Task: estimate the PBEsol on r²SCAN+rVV10 geometries result for WZ Zn0.67Mg0.33O(0001) between (0001)-oriented titanium plates with no voltage across them (8 cation planes thick, ordered alloy with zigzag chains of the rarer cation, hcp Ti strained to fit the film, single domain) (remark: the same calculation in HSE06 missed its lab check; an electrode reconstructed; an interface reacted; a band edge is near the Fermi level in r2SCAN+rVV10, so carriers may spill into the film).
Answer: Φn (P pointing away from the interface) -0.62 eV, n-type Schottky barrier with polarisation pointing towards the interface -0.42 eV, hole Schottky barrier height with polarization pointing away from the interface 2.23 eV and EF − EV at the interface that the polarisation points towards 2.03 eV

Task: estimate the TASK on r²SCAN+rVV10 geometries result for the short-circuited ZrB2(0001)/Pca2_1-ZrO2(001)/ZrB2(0001) heterostructure with each electrode terminated by its B plane (8 cation planes thick, AlB2-type ZrB2 strained to fit the film, abrupt single-domain model, polarization counted from cubic fluorite) (remark: the same calculation in HSE06 missed its lab check).
Answer: n-type Schottky barrier with polarisation pointing towards the interface 2.46 eV